First-principles data

## Ti2Pt2In (space group P4/mbm), (100) surface, 3.7 Å film
r²SCAN+SOC results
surface energy: 1.86 J/m2

## Al1 Ba1 Ca1 Pt1 (space group R3m)
r²SCAN+D3(BJ)-ATM+SOC results
energy of formation: -0.65 eV/atom

## Mn1 Se8 Ti4 (space group R-3m), Pb at the Ti position (Pb_{Ti}) (site 2 of 2), substituted fraction x = 1/16
HISS results
largest spin moment on one atom: 4.637 μB

## Al3 Au4 La2 Si1 (space group P-4m2), neutral Si-on-Au antisite (Si_{Au}) (site 1 of 3), simulation box of 30 atoms
r²SCAN results
density of states within about 0.4 eV of the Fermi level: 0.404 states/eV per atom

## Co3 Ir1 Ru3 Ta1 (space group P-4m2), neutral Ta-on-Co antisite (Ta_{Co}) (next to 2 Co, 2 Ir, 6 Ru and 2 Ta), simulation box of 32 atoms
vdW-DF3-opt2 results
density of states within about 0.4 eV of the Fermi level: 1.161 states/eV per atom

## O7 P2 Zr1 (space group Pnnm), As at the P position (As_{P}), substituted fraction x = 1/8
r²SCAN+rVV10 results
substitution energy: 3.90 eV

## Al4 As4 K3 O2 Rb1 (space group P1)
HSE06 results
volume: 23.2 Å³/atom

## Ag2 Al2 S1 Te3 (space group C2)
HSE06 results
hole mass (harmonic mean over directions): 0.344 m_e

## KRhTe2 (space group P-3m1), (10-10) surface, 7.1 Å film
PBEsol results
surface energy: 0.52 J/m2

## Ni3Sn4 (space group R-3m), (10-11) surface, 10.5 Å film
LDA results
work function: 4.59 eV

## NaCl-type PuBi, W at the Pu position (W_{Pu}), substituted fraction x = 1/16
PBEsol results
remark: doubtful
net spin moment of the cell: 78.34 μB

## Br1 Cu1 I2 (space group P21/m)
TM results
volume: 30.5 Å³/atom